First-principles data

rev-vdW-DF2 run on adsorbed CHCHCCH on silicon-terminated MoSi2(10-11) (hexagonal polymorph) (remark: this method missed its lab check) finished: formation energy relative to CH4(g) and H2(g) = 3.88 eV
rev-vdW-DF2 run on CH3CCH2N(CH3)CH3 on the Ni/Si-terminated (111) surface of NiSi (remark: this method missed its lab check) finished: ΔE_form with CH4, NH3 and H2 gases as the energy reference = 2.96 eV
r2SCAN meta-GGA run on N on O's site in amorphous In-Zn oxide (In:Zn = 2:1), at an O site originally bonded to In at 2.09 Å, In at 2.22 Å, In at 2.25 Å, Zn at 2.47 Å, Fermi level at the conduction band minimum, against ½N2 and ½O2 (remark: a learned potential made the glass; not checked against measurements, and a related check on crystals missed; one site in one model; includes a lasting rearrangement of the glass) finished: E^f (q = -1) = 4.05 eV
r²SCAN+rVV10//rev-vdW-DF2 run on CCHCO adsorbed on Ru(0001) (remark: the same calculation in rev-vdW-DF2 missed its lab check) finished: ΔE_form with CH4, H2O and H2 gases as the energy reference = 3.43 eV
RPBE on r²SCAN geometries run on TaN (space group P-62m), neutral V_Ta, rich limits set by the pure elements or spontaneous vacancies, ignoring other compounds (remark: not checked against measurements) finished: formation energy under Ta-rich conditions = 2.15 eV, formation energy under N-rich conditions = 0.19 eV
rev-vdW-DF2 run on Sc(C2H4)Br2 on the Al/Sc-terminated (111) surface of Al3Sc (remark: this method missed its lab check) finished: formation energy ΔE_f with respect to solid scandium and gaseous HBr, CH4 and H2 = -3.72 eV
HISS run on molecule of N2 occupying an interstice of a low-density amorphous InGaZnO4 network (mass density 4.75 g/cm³), at a site beside a void where it rests at charge 0 as an N2 molecule, with N bonded to no metal, and N bonded to Zn at 2.37 Å, Fermi level at the conduction band minimum, against N2 gas (remark: a learned potential made the glass; not checked against measurements; without dispersion; one site in one model) finished: E^f (q = 0) = -0.11 eV
r²SCAN+rVV10//rev-vdW-DF2 run on CCCHCHCC adsorbed on Mo(111) (remark: the same calculation in rev-vdW-DF2 missed its lab check) finished: formation energy relative to CH4(g) and H2(g) = 5.48 eV
r²SCAN+rVV10//rev-vdW-DF2 run on Al(N(CH3)2)3Cl adsorbed on Al-terminated θ-CuAl2(001) (remark: the same calculation in rev-vdW-DF2 missed its lab check) finished: formation energy relative to Al(s), CH4(g), NH3(g), HCl(g) and H2(g) = 0.76 eV
r²SCAN+rVV10//rev-vdW-DF2 run on NH adsorbed on Hf/N-terminated HfN(100) (remark: the same calculation in rev-vdW-DF2 missed its lab check; the program warned about an electronic state) finished: formation energy relative to NH3(g) and H2(g) = -0.35 eV
DD-PBE0 run on fluorine interstitial (F_i) in amorphous In-Ga oxide with In:Ga = 3:1, at a site where it rests at charge -1 as a fluoride ion, with F bonded to In at 2.20 Å, In at 2.24 Å, Fermi level at the conduction band minimum, against ½F2 (remark: a learned potential made the glass; not checked against measurements; one site in one model) finished: E^f (q = -1) = -3.28 eV
optB88-vdW//rev-vdW-DF2 run on BBB/CoSi2(111) (Si-terminated) (remark: the same calculation in rev-vdW-DF2 missed its lab check; a pose that displaces a surface atom is lower) finished: formation energy relative to BH3(g) and H2(g) = -0.69 eV
RPBE//rev-vdW-DF2 run on CH3C adsorbed on Si-terminated ZrSi2(021) (axes c < a < b) (remark: the same calculation in rev-vdW-DF2 missed its lab check) finished: formation energy relative to CH4(g) and H2(g) = 2.09 eV
RPBE//rev-vdW-DF2 run on CH2NCH adsorbed on the Mo/N-terminated (001) surface of β-Mo2N (remark: the same calculation in rev-vdW-DF2 missed its lab check; the program warned about an electronic state) finished: ΔE_form with CH4, NH3 and H2 gases as the energy reference = 2.58 eV
r2SCAN meta-GGA run on substitutional nitrogen impurity (N_O) in amorphous In2O3, at an O site originally bonded to In at 2.12 Å, In at 2.15 Å, In at 2.17 Å, In at 2.47 Å, Fermi level at the conduction band minimum, against ½N2 and ½O2 (remark: a learned potential made the glass; not checked against measurements, and a related check on crystals missed; one site in one model; includes a lasting rearrangement of the glass) finished: E^f (q = +1) = 4.43 eV
DD-PBE0 run on nitrogen substituting for oxygen in amorphous indium gallium zinc oxide (In:Ga:Zn = 3:1:2), at an O site originally bonded to Zn at 1.93 Å, In at 2.17 Å, Zn at 2.22 Å, In at 2.26 Å, Fermi level at the conduction band minimum, against ½N2 and ½O2 (remark: a learned potential made the glass; not checked against measurements, and a related check on crystals missed; one site in one model) finished: E^f (q = +1) = 5.64 eV, E^f (q = -1) = 4.09 eV